{"compound": "titanium niobium molybdenum nitride (Ti2NbMo3N6)", "space_group": "No. 146", "method": "r2SCAN", "volume [Å³/atom]": 10.0}
{"compound": "ordered Sn0.75Ge0.25S0.5Se1.5", "space_group": "No. 156", "system": "-1.2% uniaxial strain along [1-100]", "method": "r2SCAN+D3(BJ)-ATM", "energy relative to the unstrained cell [meV/atom]": 1.216, "uniaxial stress, positive in tension [GPa]": -1.310}
{"compound": "In2Sn", "space_group": "C2/m", "method": "PBEsol", "lattice constant a [Å]": 10.35, "lattice constant b [Å]": 4.614, "lattice constant c [Å]": 6.765, "density [g/cm³]": 7.434, "mean distance to the nearest neighbour [Å]": 3.256, "β of the conventional cell [°]": 105.6}
{"compound": "Na4AuHCl2", "space_group": "No. 10", "method": "r2SCAN+D3(BJ)-ATM", "static permittivity": 11.6}
{"compound": "Ru4Al3Sn", "space_group": "Pmmm", "method": "PET-OMat-S (machine-learned potential)", "remark": "without LO-TO splitting", "top optical phonon [cm-1]": 335}
{"compound": "calcium gold arsenide (CaAuAs)", "space_group": "No. 187", "system": "+4.5% uniaxial strain along [1-100], other dimensions held", "method": "r2SCAN", "mean distance to the nearest neighbour [Å]": 2.795, "shortest distance from Au to its first shell of neighbours [Å]": 2.566, "longest distance from Au to its first shell of neighbours [Å]": 2.582}
{"compound": "ZrAgGa intermetallic", "space_group": "No. 187", "method": "PBEsol", "elastic Debye temperature [K]": 347.4}
{"compound": "Pd2CuAl3 intermetallic", "space_group": "No. 164", "method": "vdW-DF", "theoretical band gap [eV]": 0.00}
{"compound": "Mg2IrAl3 intermetallic", "space_group": "No. 166", "method": "PBEsol", "phonon-limited resistivity at 300 K [μΩ cm]": 23.0}
{"compound": "potassium iridium sulfide (KIrS2)", "space_group": "No. 164", "method": "PBEsol", "hole mass (harmonic mean over directions) [m_e]": 0.909, "shear modulus (Hill average) [GPa]": 41.69, "Young's modulus (Hill average) [GPa]": 106.2, "elastic constant C11 [GPa]": 165.6, "elastic constant C12 [GPa]": 59.48}
{"compound": "rubidium lead cadmium selenide (Rb2PbCd2Se4)", "space_group": "No. 12", "method": "WC", "energy of formation [eV/atom]": -0.87}
{"compound": "silver zinc aluminum oxide (AgZn2AlO4)", "space_group": "No. 121", "method": "SevenNet-l3i5+D3(BJ) (machine-learned potential)", "shear modulus (Hill average) [GPa]": 27.32, "Young's modulus (Hill average) [GPa]": 76.31, "elastic constant C11 [GPa]": 162.2, "elastic constant C12 [GPa]": 123.5, "elastic constant C13 [GPa]": 110.1, "elastic constant C33 [GPa]": 123.0}
{"compound": "Ba2N2Cl", "space_group": "No. 15", "method": "BEEF-vdW", "density of states within about 0.2 eV of the Fermi level [states/eV per atom]": 0.502}
{"compound": "RbMgTlF4", "space_group": "I4mm", "method": "r2SCAN+D3(BJ)", "static permittivity": 12.7}
{"compound": "rubidium lanthanum scandium sulfide (Rb2LaScS4)", "space_group": "No. 10", "method": "r2SCAN+D3(BJ)-ATM", "hole mass (harmonic mean over directions) [m_e]": 0.679}
{"compound": "CO2", "space_group": "Pa-3", "system": "at 6 GPa", "method": "LDA", "lowest optical phonon at the zone centre (negative if imaginary) [cm⁻¹]": 120.9}
{"compound": "ordered AlAs0.25Sb0.75", "space_group": "No. 25", "method": "HSE06", "highest zone-centre vibration of the computed cell [cm⁻¹]": 356.9}
{"compound": "rubidium fluoride (RbF2)", "space_group": "No. 139", "method": "r2SCAN+D3(BJ)-ATM", "volume [Å³/atom]": 18.5}
{"compound": "cerium tin oxide (CeSnO4)", "space_group": "No. 123", "system": "-4.5% biaxial strain in the (001) plane, other dimensions held", "method": "PBEsol", "theoretical band gap [eV]": 1.05}
{"compound": "MgGeSb2", "space_group": "No. 122", "method": "r2SCAN", "energy of formation [eV/atom]": -0.13}
{"compound": "barium zinc hydride (Ba2ZnH6)", "space_group": "No. 164", "system": "-1.2% biaxial strain in the (0001) plane", "method": "r2SCAN", "lattice constant a [Å]": 5.456, "lattice constant c [Å]": 4.588, "density [g/cm³]": 4.859, "mean distance to the nearest neighbour [Å]": 2.037, "shortest distance from Ba to its first shell of neighbours [Å]": 2.727, "longest distance from Ba to its first shell of neighbours [Å]": 2.872}
{"compound": "palladium diphosphide", "space_group": "No. 15", "system": "-1.6% uniaxial strain along [001]", "method": "evGW0@r2SCAN", "theoretical band gap [eV]": 0.59, "experimental value": "unstrained PdP2 (C2/c): band gap 0.65 eV"}
{"compound": "potassium calcium cadmium antimonide (K2CaCdSb2)", "space_group": "No. 115", "method": "HSE06", "theoretical smallest direct gap [eV]": 1.290}
{"compound": "indium gallium aluminum arsenide (InGaAl4As6)", "space_group": "No. 156", "method": "r2SCAN", "energy of formation [eV/atom]": -0.54}
{"compound": "zinc-blende indium antimonide", "space_group": "No. 216", "system": "+1.2% uniaxial strain along [110]", "method": "r2SCAN", "density [g/cm³]": 5.544, "mean distance to the nearest neighbour [Å]": 2.840, "shortest distance from In to its first shell of neighbours [Å]": 2.840, "longest distance from In to its first shell of neighbours [Å]": 2.849, "mean transverse strain [%]": -0.309, "experimental value": "unstrained InSb (F-43m): density 5.78 g/cm³ (300 K)"}
{"compound": "Hf2ZrS2Se4", "space_group": "C2/m", "system": "-3% biaxial strain in the (001) plane, other dimensions held", "method": "rVV10", "remark": "without LO-TO splitting", "top optical phonon [cm-1]": 308}
{"compound": "VNb3C2N2", "space_group": "No. 156", "method": "BEEF-vdW", "energy of formation [eV/atom]": -0.62}
{"compound": "BeZn2SeTe2", "space_group": "No. 186", "method": "PBEsol", "remark": "doubtful", "mean electronic relative permittivity": 7.945, "long-wavelength refractive index (mean over directions)": 2.819}
{"compound": "Pt2Cu2AsPS4", "space_group": "Cm", "system": "at 8 GPa", "method": "r2SCAN+SOC", "remark": "doubtful: the gap is so narrow that the bands may be crossed or inverted", "theoretical smallest direct gap [eV]": 0.805}
{"compound": "C5N4", "space_group": "R3c", "system": "at 2 GPa", "method": "rVV10", "remark": "without LO-TO splitting", "top optical phonon [cm-1]": 2296}
{"compound": "Cu2HgSiS4", "space_group": "No. 121", "method": "PBEsol", "elastic constant C13 [GPa]": 71.31, "elastic constant C33 [GPa]": 105.3, "elastic constant C44 [GPa]": 39.67, "Poisson's ratio (Hill average)": 0.340, "longitudinal speed of sound in a polycrystal [km/s]": 4.843, "transverse speed of sound in a polycrystal [km/s]": 2.383}
{"compound": "In2Al2N3As", "space_group": "No. 160", "method": "r2SCAN", "energy of formation [eV/atom]": -0.54}